compound; space group; method; remark; result; experimental value
Sn(PO4)F; Pnma; HSE06; -; "electronic permittivity 2.64; refractive index 1.62; birefringence 0.081; reflectance below the gap 0.057; electronic polarisability 7.56 Å³ per formula unit"; -
C16H20MnN8O6; P-1; r²SCAN+rVV10 and HSE06; -; "electronic permittivity 2.85; refractive index 1.69; birefringence 0.362; reflectance below the gap 0.066; electronic polarisability 42.3 Å³ per formula unit; highest polar longitudinal frequency 3388 cm-1"; -
Sr4RhNbO8; Cmmm; HSE06; -; "electronic permittivity 4.46; refractive index 2.11; birefringence 0.064; reflectance below the gap 0.128; electronic polarisability 25.1 Å³ per formula unit"; -
Sr4FeRuO8; Cmmm; HSE06; -; "electronic permittivity 4.84; refractive index 2.20; birefringence 0.117; reflectance below the gap 0.141; electronic polarisability 25.8 Å³ per formula unit"; -
CaLaFeWO6; P1; r²SCAN+U and HSE06; -; "electronic permittivity 4.82; ionic permittivity 17.9; refractive index 2.20; birefringence 0.029; reflectance below the gap 0.140; electronic polarisability 16.7 Å³ per formula unit"; -
KVHSe2O7; P2_1/m; HSE06; -; "electronic permittivity 3.17; refractive index 1.78; birefringence 0.198; reflectance below the gap 0.079; electronic polarisability 16.7 Å³ per formula unit"; -
zinc orthotellurate; R3; HSE06; -; "electronic permittivity 3.94; refractive index 1.99; birefringence 0.034; reflectance below the gap 0.109; electronic polarisability 12.7 Å³ per formula unit"; -
lead zirconate; P4mm; r²SCAN; has imaginary modes; "electronic permittivity 5.55; refractive index 2.35; birefringence 0.062; reflectance below the gap 0.163; electronic polarisability 10.5 Å³ per formula unit; highest polar longitudinal frequency 700 cm-1"; PbZrO3 (Pbam): electronic permittivity 4.8, refractive index 2.16 (at 589 nm, least principal value)